Simulation summary

| crystal | symmetry | case | functional | result |
|---|---|---|---|---|
| Y10Ga3Bi3 | P-62m | neutral Ar interstitial, 32-atom cell | DFT-r2SCAN | DOS near E_F (about ±0.4 eV) 0.650 states/eV per atom |
| CaPtIn5 | P4/mmm | Zn substituting for Pt, 1 in 4 | r2SCAN+rVV10 | DOS near E_F (about ±0.4 eV) 0.355 states/eV per atom |
| Mg3NiIn3Ge2 | P31m | neutral V_In defect, cell size N_atoms = 27 | DFT-HSE06 | DOS near E_F (about ±0.4 eV) 0.281 states/eV per atom |
| W3AgRh8 | P1 | close pair | DFT-r2SCAN | DOS near E_F (about ±0.4 eV) 0.678 states/eV per atom; energy of the pair relative to the two isolated defects -0.120 eV |